Calculated properties

N diffusion in bulk hcp Ti by r²SCAN (remark: this method missed its lab check) -> migration barrier of the interstitial N 2.50 eV
diffusion of nitrogen along the Σ5 (210)[001] symmetrical tilt grain boundary in body-centered cubic tungsten by RPBE (remark: the same calculation in r2SCAN missed its lab check) -> migration barrier of the interstitial N (along [001]) 0.92 eV, migration barrier of the interstitial N (along [1-20]) 1.84 eV